Simulation summary

According to DFT-r2SCAN, a Ga atom (with a share of the trapped electrons; neighbours O at 1.87, 1.89 and 1.92 Å; nearest metal Zn at 2.46 Å; 3.07 Å from the defect) at interstitial H (charge -1; as a hydroxyl; nearest metals Zn at 2.7 Å, In at 2.7 Å, Ga at 3.0 Å, Ga at 3.1 Å and In at 3.2 Å) in reduced-density amorphous InGaZnO₄ (ρ = 5.24 g cm⁻³) (remark: a learned potential made the glass; metals trap two of the electrons, and in HSE06 such forms are almost never as stable as charge +1; includes a lasting rearrangement of the glass) has a gain of s electrons in the atom's sphere (relative to the same atom without the defect) of 0.06.